First-principles data

rhombohedral Ca2CuZn3 (R-3m, no. 166) | DFT-r2SCAN | resistivity times mean free path, ρλ (along c): 13.80 10⁻¹⁶ Ω m²
CaRhP (I41md) | DFT-r2SCAN | resistivity times mean free path, ρλ (along c): 33.37 10⁻¹⁶ Ω m²
hexagonal ScNiGe (P6_3mc, no. 186), with the lattice vectors of ScNiSn | DFT-r2SCAN | resistivity times mean free path, ρλ (along c): 9.393 10⁻¹⁶ Ω m²
hexagonal CaPtGe (P6_3/mmc, no. 194) | DFT-PBEsol | resistivity times mean free path, ρλ (along c): 12.30 10⁻¹⁶ Ω m²
tetragonal KRuO3 (P4/mmm, no. 123) | DFT-r2SCAN | resistivity times mean free path, ρλ (along c): 8.131 10⁻¹⁶ Ω m²
tetragonal IrCuAl4 (I422, no. 97) | DFT-r2SCAN | resistivity times mean free path, ρλ (along c): 16.24 10⁻¹⁶ Ω m²
tetragonal VSiSb (P4/nmm, no. 129), with the lattice vectors of NbSiSb | DFT-PBEsol | resistivity times mean free path, ρλ (along c): 56.78 10⁻¹⁶ Ω m²
rhombohedral TaWVC3 (R3, no. 146) | DFT-r2SCAN | resistivity times mean free path, ρλ (along c): 10.91 10⁻¹⁶ Ω m²